Calculated properties

TPSS run on SSe7Sn4 (C2, No. 5), using the Ge4SSe7 cell parameters finished: hole effective mass (harmonic mean over directions) = 0.365 mₑ
PBEsol run on BaSrTi2O6 (P4/mmm), -3% uniaxial strain along [001] finished: hole effective mass (harmonic mean over directions) = 1.099 mₑ, E_strained − E_unstrained = 10.87 meV per atom, uniaxial stress σ (positive in tension) = -9.641 GPa
PBEsol run on GaN5Sc4 (R-3m, No. 166) (remark: doubtful: the gap is so narrow that the bands may be inverted) finished: hole effective mass (harmonic mean over directions) = 0.629 mₑ
WC run on Br2CdHNa (Pmmm, No. 47) finished: hole effective mass (harmonic mean over directions) = 0.784 mₑ
PBEsol run on LiNbS3 (R-3, No. 148), uniaxial strain ε = +0.75% along [1-100] finished: hole effective mass (harmonic mean over directions) = 0.809 mₑ, E_strained − E_unstrained = 0.201 meV per atom, uniaxial stress σ (positive in tension) = 0.534 GPa
rev-vdW-DF2 run on Br3ClMg2, two-dimensional crystal finished: hole effective mass (harmonic mean over directions) = 0.764 mₑ
PBE run on Cl8NbSc (P2, No. 3) (remark: doubtful) finished: hole effective mass (harmonic mean over directions) = 2.231 mₑ
PBEsol run on O7TaY3 (Cmcm, No. 63) finished: hole effective mass (harmonic mean over directions) = 1.732 mₑ
PBE run on Sr2HfTiO6 (P4/m), +1.5% biaxial strain in the (001) plane finished: hole effective mass (harmonic mean over directions) = 1.288 mₑ, E_strained − E_unstrained = 4.967 meV per atom, mean in-plane stress (negative in compression) = 4.268 GPa
r2SCAN+rVV10 run on Ge2SeTe, sheet, +2% uniaxial strain in its plane, at right angles to a shortest lattice vector, other dimensions held finished: hole effective mass (harmonic mean over directions) = 0.177 mₑ, E_strained − E_unstrained = 1.134 meV per atom, in-plane uniaxial stress (+ tensile, − compressive) = 0.942 N/m
LDA run on Ba3BiNaO6 (R-3c, No. 167), uniaxial strain ε = -1% along [1-100] (remark: doubtful) finished: hole effective mass (harmonic mean over directions) = 1.993 mₑ
LDA run on Sr2AlNbO6 (strontium aluminum niobate) (P4/mmm, No. 123) finished: hole effective mass (harmonic mean over directions) = 1.216 mₑ
PBE run on MgO6Zn5 (P3m1, No. 156), using the CdZn5O6 cell parameters finished: hole effective mass (harmonic mean over directions) = 0.544 mₑ
PBE run on Al2Mg2O5 (P-1, No. 2) (remark: doubtful) finished: hole effective mass (harmonic mean over directions) = 2.342 mₑ
LDA run on Ca3HfO9Zr2 (Cmmm, No. 65) (remark: doubtful) finished: hole effective mass (harmonic mean over directions) = 1.317 mₑ
LDA+U run on O6Pb2SnTi (I4/m, No. 87) (remark: doubtful) finished: hole effective mass (harmonic mean over directions) = 0.619 mₑ
r2SCAN run on KNaNb2O6 (R3) (remark: doubtful) finished: hole effective mass (harmonic mean over directions) = 1.853 mₑ
PBE run on SnGe3Si2N8 (Pm) (remark: doubtful) finished: hole effective mass (harmonic mean over directions) = 1.596 mₑ
r2SCAN+D3(BJ) run on S3Sb4Se3 (P21/m, No. 11), ε_biax = -0.5% in the (001) plane finished: hole effective mass (harmonic mean over directions) = 0.769 mₑ, E_strained − E_unstrained = 0.366 meV per atom, mean in-plane stress (negative in compression) = -0.407 GPa
r2SCAN run on NaBiS2 (sodium bismuth sulfide) (P-6m2, No. 187) finished: hole effective mass (harmonic mean over directions) = 0.798 mₑ
r2SCAN run on Zn4SnSiO8 (F-43m) (remark: doubtful) finished: hole effective mass (harmonic mean over directions) = 2.373 mₑ
vdW-DF-C09 run on CSi3O8 (C2/m) finished: hole effective mass (harmonic mean over directions) = 1.413 mₑ
GLLB-SC run on HfO2 (C2/m), +0.8% biaxial strain in the (100) plane (remark: doubtful) finished: hole effective mass (harmonic mean over directions) = 5.609 mₑ
PBE run on B1 strontium oxide finished: hole effective mass (harmonic mean over directions) = 0.845 mₑ, arithmetic mean of the Voigt and Reuss shear moduli = 55.74 GPa, Hill-averaged Young's modulus = 137.3 GPa, second-order elastic constant C11 = 162.7 GPa, second-order elastic constant C12 = 46.64 GPa [observed: shear modulus = 58.7 GPa, Young's modulus = 146.9 GPa (240 K, Hill average of single-crystal elastic constants), C11 = 160.1 GPa (cubic, single crystal, 300 K), C12 = 42.5 GPa (single crystal, 240 K)]
revPBE+D3(BJ) run on GeO6Si2 (C2, No. 5), ε_biax = +1.5% in the (001) plane (remark: doubtful) finished: hole effective mass (harmonic mean over directions) = 3.179 mₑ
PBE+D3(BJ) run on MoS4W (R3m, No. 160), ε_biax = +2.25% in the (0001) plane finished: hole effective mass (harmonic mean over directions) = 0.573 mₑ, E_strained − E_unstrained = 14.88 meV per atom, mean in-plane stress (negative in compression) = 6.099 GPa
AM05 run on Ba3Sn2O7 (I4/mmm) (remark: doubtful) finished: hole effective mass (harmonic mean over directions) = 1.422 mₑ
LDA run on Br2PPbSc (P-6m2, No. 187), using the ScPbPI2 cell parameters finished: hole effective mass (harmonic mean over directions) = 1.270 mₑ
PBEsol run on NaBO2 (P21/c) finished: hole effective mass (harmonic mean over directions) = 2.884 mₑ
PBE run on C2SiSn (P3m1, No. 156) finished: hole effective mass (harmonic mean over directions) = 0.457 mₑ, arithmetic mean of the Voigt and Reuss shear moduli = 118.0 GPa, Hill-averaged Young's modulus = 281.3 GPa, second-order elastic constant C11 = 319.8 GPa, second-order elastic constant C12 = 79.88 GPa
r2SCAN run on Ca3CdS3Se3Zn2 (P31m, No. 157) (remark: doubtful) finished: hole effective mass (harmonic mean over directions) = 0.421 mₑ
revTPSS run on defect chalcopyrite cadmium gallium selenide, -1.5% (001) biaxial strain, out-of-plane dimension fixed finished: hole effective mass (harmonic mean over directions) = 0.306 mₑ